Calculations on the gas-phase protolysis Ti(N(CH3)2)2Cl2 + HCl → Ti(N(CH3)2)Cl3 + HN(CH3)2 with transition-state theory with Eckart tunneling on PBE0-D3(BJ)//ωB97X-D3(BJ) (remark: the same calculation in ωB97M-V missed its lab check on rates; overstated, as the saddle lies below the reactants) yield a log10 rate constant (cm3 molecule-1 s-1, 100 °C, high-P limit) of -10.8, a log10 rate constant (cm3 molecule-1 s-1, 200 °C, high-P limit) of -11.3, a log10 rate constant (cm3 molecule-1 s-1, 300 °C, high-P limit) of -11.7 and a log10 rate constant (cm3 molecule-1 s-1, 400 °C, high-P limit) of -11.9.

With transition-state theory with Eckart tunneling on PBE0-D3(BJ)//ωB97X-D3(BJ), we obtain for the gas-phase ligand-exchange reaction In(CH3)3 + GeH4 → InH(CH3)2 + GeH3CH3 (remark: not checked against measurements) a log10 rate constant (cm3 molecule-1 s-1, 100 °C, high-P limit) of -33.0, a log10 rate constant (cm3 molecule-1 s-1, 200 °C, high-P limit) of -28.9, a log10 rate constant (cm3 molecule-1 s-1, 300 °C, high-P limit) of -26.3 and a log10 rate constant (cm3 molecule-1 s-1, 400 °C, high-P limit) of -24.3.